Computed values

At the HSE06 level, La3 O6 Sc1(010) (Amm2, orthorhombic) (14.0 Å thick) (remark: doubtful: the cell's symmetry or starting geometry may have kept it from a lower structure) shows a calculated energy band gap of 3.80 eV.